DFT results

We ran r²SCAN on the (001) surface of stannite Cu2HgSiTe4 [I-42m, No. 121] and found that its surface energy σ is 0.32 J m⁻².
When the (112) surface of TiTa4W3 [Pmmm] is calculated with GGA-PBEsol, the surface energy σ is 2.87 J m⁻².
We ran r²SCAN on the (010) surface of Ca3Al2O6 [P1] (remark: may be polar) and found that its surface energy σ is 0.87 J m⁻².
We ran r²SCAN on the (211) surface of Ni8Zn [I4/mmm, No. 139] and found that its surface energy σ is 2.27 J m⁻².
When the (210) surface of La32SiN31 [Pm-3m] is calculated with r²SCAN (remark: perhaps lowered by a distortion), the surface energy σ is 0.74 J m⁻².
When the (132) surface of MgCd4O5 [I-4] is calculated with r²SCAN, the surface energy σ is 1.03 J m⁻².
We ran r²SCAN on the (20-1) surface of Zr2CuSi2 [C2/m] and found that its surface energy σ is 2.03 J m⁻².
We ran r²SCAN on the (110) surface of LiMgPdSn [F-43m, No. 216] and found that its surface energy σ is 0.89 J m⁻².
We ran r²SCAN on the (110) surface of BaScO3 [Pm-3m, No. 221] and found that its surface energy σ is 0.64 J m⁻².
When the (011) surface of PbBi11F36 [C2, No. 5] is calculated with r²SCAN, the surface energy σ is 0.52 J m⁻².
When the (111) surface of Sr5Mo2N7 [P-1, No. 2] is calculated with r²SCAN, the surface energy σ is 0.77 J m⁻².
We ran r²SCAN on the (11-20) surface of Ta5Al3C [P63/mcm, No. 193] and found that its surface energy σ is 2.49 J m⁻².
When the (11-22) surface of ZrTc2 [P63/mmc] is calculated with r²SCAN, the surface energy σ is 2.68 J m⁻².
When the (100) surface of BaPdGe3 [I4mm] is calculated with r²SCAN, the surface energy σ is 0.74 J m⁻².
We ran r²SCAN on the (010) surface of Rh6AuIn5 [Cmmm, No. 65] and found that its surface energy σ is 1.44 J m⁻².
We ran r²SCAN on the (011) surface of Ir3Al4 [Pnma, No. 62] and found that its surface energy σ is 1.69 J m⁻².
We ran r²SCAN on the (121) surface of SrAl2SiO3N2 [P212121, No. 19] (remark: may be polar) and found that its surface energy σ is 1.56 J m⁻².
We ran r²SCAN+rVV10 on the (11-1) surface of VSe2I2 [C2/m] and found that its surface energy σ is 0.20 J m⁻².
We ran r²SCAN on the (311) surface of Ti3N2 [C2/m, No. 12] and found that its surface energy σ is 1.77 J m⁻².
When the (201) surface of Sn4SbSe7 [Cm, No. 8] is calculated with RPBE, the surface energy σ is 0.05 J m⁻².
When the (102) surface of ZnGa2SnP4 [I-42m] is calculated with r²SCAN, the surface energy σ is 0.88 J m⁻².
We ran r²SCAN+rVV10 on the (10-3) surface of NbBrCl4 [P-1, No. 2] and found that its surface energy σ is 0.14 J m⁻².
When the (11-21) surface of Er2PdSi3 [P6/mmm, No. 191] is calculated with r²SCAN, the surface energy σ is 1.45 J m⁻².
When the (011) surface of CaPtCu [Imma, No. 74] is calculated with r²SCAN+rVV10, the surface energy σ is 1.48 J m⁻².